DFT results

We ran r2SCAN meta-GGA on a (131)-oriented YNiSi2 surface (space group Cmcm) (remark: on (131), S next to Y, H to Ni and Y) and found that its kinetic barrier to dissociation of surface-bound H2S with the r2SCAN meta-GGA is 0.18 eV and its ETS for H2S dissociation in r2SCAN is -0.585 eV.
We ran r2SCAN meta-GGA on a (10-1)-oriented Ca2Pd9Ge3 surface (space group C2/c) (remark: on (10−1), S next to Ca and Pd, H to Pd) and found that its kinetic barrier to dissociation of surface-bound H2S with the r2SCAN meta-GGA is 0.15 eV, its H2S dissociated-state energy with the fragments next to each other (r2SCAN meta-GGA) is -1.79 eV and its ETS for H2S dissociation in r2SCAN is -0.637 eV.